| Formula | Functional | Remark | Relative energy vs. the Pnma polymorph [meV per atom] |
|---|---|---|---|
| CrB-type ZrSi | WC | doubtful: it includes the strain energy of another functional's geometry | 0.16 |